We ran RPBE//rev-vdW-DF2 on the reaction 18/5 CuAl(s) + Al(C2H5)3(g) → 2/5 Cu9Al4(s) + 3/4 Al4C3(s) + 15/4 CH4(g) (remark: this method missed its lab check, putting depositions too far uphill) and found that its reaction energy (electronic) is -2.06 eV, its thermodynamic driving force as ΔG of reaction at 200 °C, each gas at 1 bar is -3.58 eV, its thermodynamic driving force as ΔG of reaction at 300 °C, each gas at 1 bar is -3.85 eV and its thermodynamic driving force as ΔG of reaction at 400 °C, each gas at 1 bar is -4.11 eV.
We ran optB88-vdW//rev-vdW-DF2 on the reaction 5 Mo(C6H6)2(g) + 3/2 Si2H6(g) → Mo5Si3(s) + 10 C6H6(g) + 9/2 H2(g) (remark: this method missed its lab check, putting depositions too far uphill) and found that its reaction energy (electronic) is -11.07 eV, its thermodynamic driving force as ΔG of reaction at 200 °C, each gas at 1 bar is -16.38 eV, its thermodynamic driving force as ΔG of reaction at 300 °C, each gas at 1 bar is -17.46 eV and its thermodynamic driving force as ΔG of reaction at 400 °C, each gas at 1 bar is -18.53 eV.
We ran RPBE//rev-vdW-DF2 on the reaction Ti(CH3)2Cp2(g) + 3/4 N2H4(g) → TiN(s) + 2 CpH(g) + 1/12 N2(g) + 2 CH3(g) + 1/3 NH3(g) (remark: this method missed its lab check, putting depositions too far uphill) and found that its reaction energy (electronic) is 0.81 eV, its thermodynamic driving force as ΔG of reaction at 200 °C, each gas at 1 bar is -1.55 eV, its thermodynamic driving force as ΔG of reaction at 300 °C, each gas at 1 bar is -1.97 eV and its thermodynamic driving force as ΔG of reaction at 400 °C, each gas at 1 bar is -2.38 eV.
We ran RPBE//rev-vdW-DF2 on the reaction Ru(acac)2(CO)2(g) + 6 AlH3(N(CH3)3)(g) → RuAl6(s) + 6 N(CH3)3(g) + 2 CH3CHCH2(g) + 6 CO(g) + 10 H2(g) (acac: acetylacetonate) (remark: this method missed its lab check, putting depositions too far uphill) and found that its reaction energy (electronic) is 2.47 eV, its thermodynamic driving force as ΔG of reaction at 200 °C, each gas at 1 bar is -9.68 eV, its thermodynamic driving force as ΔG of reaction at 300 °C, each gas at 1 bar is -11.96 eV and its thermodynamic driving force as ΔG of reaction at 400 °C, each gas at 1 bar is -14.26 eV.
We ran RPBE//rev-vdW-DF2 on the reaction Co(Me-amd)2(g) + 7 CH3CH2OH(g) → Co(s) + 7 CH3CHO(g) + 2 N2(g) + 8 CH4(g) (Me-amd: N,N'-dimethylacetamidinate) (remark: this method missed its lab check, putting depositions too far uphill) and found that its reaction energy (electronic) is -3.61 eV, its thermodynamic driving force as ΔG of reaction at 200 °C, each gas at 1 bar is -10.86 eV, its thermodynamic driving force as ΔG of reaction at 300 °C, each gas at 1 bar is -12.12 eV and its thermodynamic driving force as ΔG of reaction at 400 °C, each gas at 1 bar is -13.37 eV.
We ran rev-vdW-DF2 on the reaction 2 MoOCl4(g) + 4 H2(g) + 4/3 NH3(g) → Mo2N(s) + 1/6 N2(g) + 8 HCl(g) + 2 H2O(g) (remark: this method missed its lab check, putting depositions too far uphill) and found that its reaction energy (electronic) is 1.58 eV, its thermodynamic driving force as ΔG of reaction at 200 °C, each gas at 1 bar is -0.48 eV, its thermodynamic driving force as ΔG of reaction at 300 °C, each gas at 1 bar is -0.91 eV and its thermodynamic driving force as ΔG of reaction at 400 °C, each gas at 1 bar is -1.32 eV.
We ran r²SCAN+rVV10//rev-vdW-DF2 on the reaction 7/2 [Al(N(CH3)2)3]2(g) + ZrBr4(g) → ZrAl3(s) + 4 Al(N(CH3)2)2Br(g) + 13 CH3NCH2(g) + 13/2 H2(g) (remark: this method missed its lab check, putting depositions too far uphill) and found that its reaction energy (electronic) is 27.04 eV, its thermodynamic driving force as ΔG of reaction at 200 °C, each gas at 1 bar is 9.87 eV, its thermodynamic driving force as ΔG of reaction at 300 °C, each gas at 1 bar is 6.82 eV and its thermodynamic driving force as ΔG of reaction at 400 °C, each gas at 1 bar is 3.76 eV.
When the reaction 5 TiCpCl3(g) + 7 SiH3N(CH3)2(g) → Ti5Si3(s) + 4 cyclo[CH(SiH3)CHCHCHCH](g) + CpH(g) + 7 CH3NCH2(g) + 15 HCl(g) is calculated with optB88-vdW//rev-vdW-DF2 (remark: this method missed its lab check, putting depositions too far uphill), the reaction energy (electronic) is 29.35 eV, the thermodynamic driving force as ΔG of reaction at 200 °C, each gas at 1 bar is 18.04 eV, the thermodynamic driving force as ΔG of reaction at 300 °C, each gas at 1 bar is 16.00 eV and the thermodynamic driving force as ΔG of reaction at 400 °C, each gas at 1 bar is 13.95 eV.
When the reaction Ni(EtCp)2(g) + 2 SiH2I2(g) → NiSi2(s) + 2 cyclo[C(CHCH3)CHCHCHCH](g) + 3 H2(g) + 2 I2(g) is calculated with RPBE//rev-vdW-DF2 (remark: this method missed its lab check, putting depositions too far uphill), the reaction energy (electronic) is 2.70 eV, the thermodynamic driving force as ΔG of reaction at 200 °C, each gas at 1 bar is 0.02 eV, the thermodynamic driving force as ΔG of reaction at 300 °C, each gas at 1 bar is -0.46 eV and the thermodynamic driving force as ΔG of reaction at 400 °C, each gas at 1 bar is -0.94 eV.
When the reaction MoF₅(g) + 13/2 Si₂Cl₆(g) → MoSi₂(s) + 39/4 SiCl₄(g) + 5/4 SiF₄(g), per MoF₅ consumed is calculated with RPBE//rev-vdW-DF2 (remark: this method missed its lab check, putting depositions too far uphill), the reaction energy (electronic) is -7.25 eV, the thermodynamic driving force as ΔG of reaction at 200 °C, each gas at 1 bar is -8.81 eV, the thermodynamic driving force as ΔG of reaction at 300 °C, each gas at 1 bar is -9.09 eV and the thermodynamic driving force as ΔG of reaction at 400 °C, each gas at 1 bar is -9.35 eV.
We ran r²SCAN+rVV10//rev-vdW-DF2 on the reaction ZrBr₄(g) + 4/3 Si₃H₈(g) → ZrSi₂(s) + 2 SiBr₂(g) + 16/3 H₂(g) (remark: this method missed its lab check, putting depositions too far uphill) and found that its reaction energy (electronic) is 3.36 eV, its thermodynamic driving force as ΔG of reaction at 200 °C, each gas at 1 bar is 0.46 eV, its thermodynamic driving force as ΔG of reaction at 300 °C, each gas at 1 bar is -0.08 eV and its thermodynamic driving force as ΔG of reaction at 400 °C, each gas at 1 bar is -0.63 eV.
We ran r²SCAN+rVV10//rev-vdW-DF2 on the reaction TiCpCl3(g) + 2 SiH3CH3(g) → TiSi2(s) + CpH(g) + 2 CH4(g) + 3 HCl(g) (remark: this method missed its lab check, putting depositions too far uphill) and found that its reaction energy (electronic) is 2.64 eV, its thermodynamic driving force as ΔG of reaction at 200 °C, each gas at 1 bar is 1.05 eV, its thermodynamic driving force as ΔG of reaction at 300 °C, each gas at 1 bar is 0.71 eV and its thermodynamic driving force as ΔG of reaction at 400 °C, each gas at 1 bar is 0.38 eV.
We ran r²SCAN+rVV10//rev-vdW-DF2 on the reaction Co(acac)2(g) + 5 SiH2Cl2(g) → CoSi2(s) + 3 SiCl2(g) + 3 C2H2(g) + 4 CO(g) + 7 H2(g) + 4 HCl(g) (acac: acetylacetonate) (remark: this method missed its lab check, putting depositions too far uphill) and found that its reaction energy (electronic) is 21.59 eV, its thermodynamic driving force as ΔG of reaction at 200 °C, each gas at 1 bar is 9.77 eV, its thermodynamic driving force as ΔG of reaction at 300 °C, each gas at 1 bar is 7.66 eV and its thermodynamic driving force as ΔG of reaction at 400 °C, each gas at 1 bar is 5.55 eV.
We ran r²SCAN+rVV10//rev-vdW-DF2 on the reaction Ru(tmm)(CO)3(g) + HCHO(g) → Ru(s) + CH3CCH(g) + 1/2 C2H2(g) + 4 CO(g) + 3/2 H2(g) (tmm: trimethylenemethane) (remark: this method missed its lab check, putting depositions too far uphill) and found that its reaction energy (electronic) is 5.89 eV, its thermodynamic driving force as ΔG of reaction at 200 °C, each gas at 1 bar is 1.84 eV, its thermodynamic driving force as ΔG of reaction at 300 °C, each gas at 1 bar is 1.11 eV and its thermodynamic driving force as ΔG of reaction at 400 °C, each gas at 1 bar is 0.38 eV.
When the reaction ScCp3(g) + 5/2 SiH2Cl2(g) → ScSi(s) + 3 CpH(g) + 3/2 SiHCl3(g) + 1/2 HCl(g) is calculated with RPBE//rev-vdW-DF2 (remark: this method missed its lab check, putting depositions too far uphill), the reaction energy (electronic) is 1.16 eV, the thermodynamic driving force as ΔG of reaction at 200 °C, each gas at 1 bar is 0.14 eV, the thermodynamic driving force as ΔG of reaction at 300 °C, each gas at 1 bar is -0.08 eV and the thermodynamic driving force as ΔG of reaction at 400 °C, each gas at 1 bar is -0.30 eV.
When the reaction Ni(Me-amd)2(g) + 4 HCOOH(g) → Ni(s) + 4 HCN(g) + 8 CO(g) + 11 H2(g) (Me-amd: N,N'-dimethylacetamidinate) is calculated with optB88-vdW//rev-vdW-DF2 (remark: this method missed its lab check, putting depositions too far uphill), the reaction energy (electronic) is 15.61 eV, the thermodynamic driving force as ΔG of reaction at 200 °C, each gas at 1 bar is 0.85 eV, the thermodynamic driving force as ΔG of reaction at 300 °C, each gas at 1 bar is -1.61 eV and the thermodynamic driving force as ΔG of reaction at 400 °C, each gas at 1 bar is -4.09 eV.
We ran optB88-vdW//rev-vdW-DF2 on the reaction 2 Ni(iPr-dad)2(g) + 9/2 [AlH(CH3)2]2(g) → Ni2Al3(s) + 6 AlH2(CH3)(g) + 12 CH3CCH(g) + 8 HCN(g) + 41/2 H2(g) (iPr-dad: 1,4-diisopropyl-1,4-diazabutadiene) (remark: this method missed its lab check, putting depositions too far uphill) and found that its reaction energy (electronic) is 48.97 eV, its thermodynamic driving force as ΔG of reaction at 200 °C, each gas at 1 bar is 14.70 eV, its thermodynamic driving force as ΔG of reaction at 300 °C, each gas at 1 bar is 8.86 eV and its thermodynamic driving force as ΔG of reaction at 400 °C, each gas at 1 bar is 3.00 eV.
We ran optB88-vdW//rev-vdW-DF2 on the reaction Rh(acac)(cod)(g) + 21/2 O3(g) → Rh(s) + 11 CO2(g) + 2 CO(g) + 19/2 H2O(g) (acac: acetylacetonate, cod: 1,5-cyclooctadiene) (remark: this method missed its lab check, putting depositions too far uphill) and found that its reaction energy (electronic) is -76.93 eV, its thermodynamic driving force as ΔG of reaction at 200 °C, each gas at 1 bar is -84.48 eV, its thermodynamic driving force as ΔG of reaction at 300 °C, each gas at 1 bar is -86.09 eV and its thermodynamic driving force as ΔG of reaction at 400 °C, each gas at 1 bar is -87.69 eV.
We ran r²SCAN+rVV10//rev-vdW-DF2 on the reaction Ni(EtCp)2(g) + SiH3Cl(g) → NiSi(s) + 2 cyclo[C(CHCH3)CHCHCHCH](g) + 2 H2(g) + HCl(g) (remark: this method missed its lab check, putting depositions too far uphill) and found that its reaction energy (electronic) is 1.70 eV, its thermodynamic driving force as ΔG of reaction at 200 °C, each gas at 1 bar is -0.52 eV, its thermodynamic driving force as ΔG of reaction at 300 °C, each gas at 1 bar is -0.91 eV and its thermodynamic driving force as ΔG of reaction at 400 °C, each gas at 1 bar is -1.30 eV.
We ran RPBE//rev-vdW-DF2 on the reaction Cu(hfac)(cod)(g) + 7/6 [AlH(CH3)2]3(g) → CuAl2(s) + Al(hfac)(CH3)2(g) + 1/2 Al(CH3)3(g) + cod(g) + 7/2 CH4(g) (cod: 1,5-cyclooctadiene, hfac: hexafluoroacetylacetonate) (remark: this method missed its lab check, putting depositions too far uphill) and found that its reaction energy (electronic) is -3.83 eV, its thermodynamic driving force as ΔG of reaction at 200 °C, each gas at 1 bar is -5.90 eV, its thermodynamic driving force as ΔG of reaction at 300 °C, each gas at 1 bar is -6.35 eV and its thermodynamic driving force as ΔG of reaction at 400 °C, each gas at 1 bar is -6.79 eV.
We ran r²SCAN+rVV10//rev-vdW-DF2 on the reaction Ru(chd)(CO)3(g) + Al(C2H5)3(g) → RuAl(s) + chd(g) + 3 C2H4(g) + 3 CO(g) + 3/2 H2(g) (chd: 1,3-cyclohexadiene) (remark: this method missed its lab check, putting depositions too far uphill) and found that its reaction energy (electronic) is 4.59 eV, its thermodynamic driving force as ΔG of reaction at 200 °C, each gas at 1 bar is -0.24 eV, its thermodynamic driving force as ΔG of reaction at 300 °C, each gas at 1 bar is -1.12 eV and its thermodynamic driving force as ΔG of reaction at 400 °C, each gas at 1 bar is -1.99 eV.
When conversion of one Pt(CH₃)₂(CO)₂(g) with 2 H₂O(g) to Pt(s), releasing 4 CO(g) and 5 H₂(g) is calculated with RPBE//rev-vdW-DF2 (remark: this method missed its lab check, putting depositions too far uphill), the reaction energy (electronic) is 4.74 eV, the thermodynamic driving force as ΔG of reaction at 200 °C, each gas at 1 bar is 0.14 eV, the thermodynamic driving force as ΔG of reaction at 300 °C, each gas at 1 bar is -0.59 eV and the thermodynamic driving force as ΔG of reaction at 400 °C, each gas at 1 bar is -1.33 eV.
We ran optB88-vdW//rev-vdW-DF2 on the reaction 3 MoO2Br2(g) + 8 HCOOH(g) → Mo(s) + 2 MoOBr3(g) + 8 CO2(g) + 4 H2(g) + 4 H2O(g) (remark: this method missed its lab check, putting depositions too far uphill) and found that its reaction energy (electronic) is 0.59 eV, its thermodynamic driving force as ΔG of reaction at 200 °C, each gas at 1 bar is -4.28 eV, its thermodynamic driving force as ΔG of reaction at 300 °C, each gas at 1 bar is -5.13 eV and its thermodynamic driving force as ΔG of reaction at 400 °C, each gas at 1 bar is -5.99 eV.
When the reaction Cu(acac)2(g) + 6 Al(CH3)2Cl(g) → CuAl(s) + 2 Al(acac)(CH3)2(g) + 3 Al(CH3)Cl2(g) + 5 CH3(g) (acac: acetylacetonate) is calculated with r²SCAN+rVV10//rev-vdW-DF2 (remark: this method missed its lab check, putting depositions too far uphill), the reaction energy (electronic) is 2.93 eV, the thermodynamic driving force as ΔG of reaction at 200 °C, each gas at 1 bar is 0.97 eV, the thermodynamic driving force as ΔG of reaction at 300 °C, each gas at 1 bar is 0.65 eV and the thermodynamic driving force as ΔG of reaction at 400 °C, each gas at 1 bar is 0.33 eV.